First-principles data

Cl8 Hf1 K2 (space group C2/m)
functional: r2SCAN+rVV10
EFG tensor eigenvalue Vzz for K: 1.07 ×10²¹ V/m²
electric field gradient asymmetry η at the potassium nucleus: 0.37
absolute value of eQV_zz/h at the potassium nucleus: 1.57 MHz
frequency of the uppermost K NQR line: 0.801 MHz
EFG tensor eigenvalue Vzz for Hf: 1.92 ×10²¹ V/m²
electric field gradient asymmetry η at the hafnium nucleus: 0.67